Computed values

Formula & Symmetry & System & Theory & Remark & Result & lab value \\
\hline
HfC (hafnium carbide) & P63mc, no. 186 & V_Hf (q = 0) center (site 1 of 2), supercell of 32 atoms, under carbon-rich conditions & PBEsol & doubtful: it includes the strain energy of another functional's geometry & formation energy 8.32 eV & - \\
ThOSe(100) surface & P4/nmm, no. 129 & t_film = 8.0 Å & LDA & - & IP 4.89 eV & - \\
Cd3Al2SnO8 (cadmium aluminum tin oxide) & Cm, no. 8 & V_Al (q = 0) center (site 2 of 2), 28-atom supercell, elemental reference states & r²SCAN & doubtful: it includes the strain energy of another functional's geometry & formation energy 12.16 eV & - \\
Co & - & (001)-oriented film, thickness ≈ 10 Å & PBEsol & - & density of states within about 0.2 eV of the Fermi energy 1.131 states/eV per atom; spin polarization around the Fermi energy -74.42 %; largest atomic spin magnetic moment 1.879 μB & - \\
InGa4AlAs6 & P3m1 & - & PBEsol & - & calculated widest DOS gap near the Fermi level E_F 0.203 eV; calculated HOMO-LUMO energy gap ΔE_HL 0.203 eV & - \\
BN & - & O_N center in a sheet, 1 out of 16 & r2SCAN+D3(BJ) & - & vacuum work function 1.05 eV & - \\
HfPtS4 & C2/m & sheet, 2 layers & GLLB-SC & - & calculated bandgap energy 1.55 eV & - \\
Ti4N4Cl3Br & Fmm2 & - & LDA & doubtful: it includes the strain energy of another functional's geometry & ΔH_f -1.82 eV atom⁻¹ & - \\
ZnSiO3 & R32, no. 155 & Cd_Zn center, 1 out of 8 & PBEsol & - & substitutional energy 1.59 eV & - \\
Hg5Se2Te3 & C2, no. 5 & - & PET-OMat-S+D3(BJ) (machine-learned potential) & - & average volume per atom 32.8 Å³/atom & - \\
hexagonal Y2O3(0001) surface & P-3m1, no. 164 & t_film = 5.8 Å & r²SCAN & - & surface energy γ 0.91 J/m² & Y2O3 (cubic, Ia-3): mean surface energy = 1.66 J/m² (surface enthalpy) \\
RuCoSi2 (ruthenium cobalt silicide) & P21, no. 4 & (100) surface plane, t_film = 9.2 Å & PBE & - & density of states within about 0.2 eV of the Fermi energy 0.500 states/eV per atom; largest atomic spin magnetic moment 0.001 μB & - \\